r²SCAN+rVV10 gives Fm-3m Au(100) on I4/mcm AgAuF4(101) a shortest distance across of 2.18 Å and an interface dipole of -2.07 eV. r²SCAN+rVV10 predicts that tetragonal Ta3B2 (100)/matlockite-type NdOCl (001) has a shortest distance across of 2.50 Å and an interface dipole of 0.689 eV. r²SCAN+rVV10 predicts that body-centered cubic Na (100)/tetragonal Ba2Nb5O9 (001) has a work of separation of 1.31 J/m², a shortest distance across of 2.45 Å and a contact potential of -0.439 eV. r²SCAN+rVV10 predicts that fcc Cu (100)/hexagonal SrP (10-10) has a shortest distance across of 2.31 Å and an interface dipole of 2.24 eV. r²SCAN+rVV10 gives tetragonal Zr2Si (101)/cubic YB6 (110) a work of separation of 3.59 J/m², a shortest distance across of 1.89 Å and a contact potential of -2.11 eV. r²SCAN+rVV10 gives face-centered cubic Al (111)/hexagonal MgTe (11-20) (remark: this method failed a lab check: work of separation) a work of separation of 0.419 J/m². r²SCAN+rVV10 with HSE06 band edges predicts that W (110) on baddeleyite-type ZrO2 (111) has an electron barrier of 1.34 eV. r²SCAN+rVV10 with HSE06 band edges predicts that P6/mmm NdGa2(0001) on P21 HfZrO4(001) [ferroelectric hafnia (100)] (remark: this method failed a lab check: a barrier's change between two metals on one substrate; 4f levels left out) has an electron barrier of 1.12 eV and a hole barrier of 4.60 eV. r²SCAN+rVV10 with HSE06 band edges gives cubic BaMoO3 (110) on a trigonal Cs2PtC2 (10-10) substrate (remark: this method failed a lab check: a barrier's change between two metals on one substrate) an electron barrier of 1.47 eV and a hole barrier of 0.0477 eV. r²SCAN+rVV10 with HSE06 band edges predicts that a monoclinic Ag2SiS3 (001)/cubic PbTe (100) junction has a valence offset (film less substrate) of -0.734 eV and a conduction offset (film less substrate) of 1.39 eV. r²SCAN+rVV10 predicts that Ir (111) on CaSnO3 (001) has a spacing of 1.90 Å. r²SCAN+rVV10 predicts that orthorhombic TiGe2 (111)/rhombohedral NaN3 (11-20) (remark: this method failed a lab check: work of separation) has a work of separation of 0.316 J/m².